First-principles data

- RbMg₄P₂Bi (P4/mmm): DFT-HSE06 calculated VBM–CBM gap 1.2 eV
- ordered ZnSe₀.₆S₀.₂Te₀.₂ (Cm), (001)-plane biaxial strain: -1%: GW (G₀W₀@HSE06) calculated VBM–CBM gap 2.5 eV